Simulation summary

formula & space group & case & method & remark & ¹⁷O principal hyperfine coupling constant (smallest in magnitude) [MHz] & ¹⁷O A-tensor eigenvalue of intermediate magnitude [MHz] & ¹⁷O A-tensor eigenvalue of largest magnitude [MHz] & core-polarisation term of the isotropic ¹⁷O HFCC [MHz] \\
\hline
low quartz (SiO₂) & - & iron in an interstitial position, charge +2, spin 2, about C1 symmetry, nucleus: O with 2 Si at 1.64 to 1.66 Å, 2.46 Å from the atom with the most spin & hybrid DFT (HSE06) & - & -3.87 & -4.00 & -8.67 & 0.71 \\
wurtzite ZnO & - & nitrogen-vacancy pair (N_O–V_O), charge +2, spin 1/2, about Cs symmetry, nucleus: O with 4 Zn at 1.89 to 2.00 Å, 3.2 Å from the atom with the most spin, mean of 2 alike & hybrid DFT (HSE06) & - & 0.44 & 0.49 & -4.39 & 1.09 \\
monoclinic ZrO₂ & P2₁/c & tin dopant on a zirconium site, charge +1, spin 1/2, about C1 symmetry, nucleus: O with 2 Zr at 2.07 to 2.10 Å and 1 Sn at 2.11 Å, 2.71 Å from the atom with the most spin & hybrid DFT (HSE06) & - & 2.23 & 2.42 & -18.3 & 5.51 \\
alpha-Al2O3 & R-3c & Cu on Al's site, charge +1, spin 1/2, about C1 symmetry, nucleus: O with 1 Cu at 1.89 Å and 3 Al at 1.90 to 2.03 Å, 1.89 Å from the atom with the most spin & hybrid DFT (HSE06) & - & 9.96 & -10.5 & -11.8 & -6.41 \\
monoclinic HfO₂ & - & oxygen-site vacancy, charge -1, spin 1/2, on the O site with 4 Hf at a mean 2.20 Å, about C1 symmetry, nucleus: O with 3 Hf at 2.04 to 2.12 Å, 5.14 Å from the atom with the most spin & hybrid DFT (HSE06) & - & -6.58 & -6.63 & -8.53 & 0.31 \\
ZnGaInO₄ & P2/m & aluminum-vacancy pair (Al_Zn–V_In), Ga and Zn ordered in rows, charge -1, spin 1/2, on the In site with 6 O at a mean 2.19 Å, about Cs symmetry, nucleus: O with 1 Zn at 2.02 Å and 2 In at 2.22 to 2.23 Å, with the most spin & hybrid DFT (HSE06) & - & 81.9 & 82.9 & -317 & 115 \\
ZrHfO₄ & Pc & titanium dopant on a hafnium site, polar orthorhombic phase, Hf and Zr in alternate (001) planes, charge +2, spin 1, about C1 symmetry, nucleus: O with 1 Ti at 2.08 Å, 1 Hf at 2.14 Å, 1 O at 2.24 Å and 1 Zr at 2.34 Å, 2.59 Å from the atom with the most spin & hybrid DFT (HSE06) & a lower, rearranged state exists & -0.36 & 9.52 & -112 & 37.6 \\